| crystal | symmetry | case | theory | γ_surf [J m-2] |
|---|---|---|---|---|
| Ga3P2As | I-4m2 | (100) surface, 7.7 Å film | PET-MAD-S 1.6 (machine-learned potential) | 0.8 |
| orthorhombic PdCo3 | #47 | (110) facet, thickness t = 8.3 Å | GGA-PBEsol | 2.1 |
| orthorhombic NiCoSi2 | #26 | (010) facet, thickness t = 11.6 Å | PET-OMAD-S (machine-learned potential) | 3.3 |
| tetragonal Zr2N | #136 | (100) facet, thickness t = 10.7 Å | r²SCAN | 2.5 |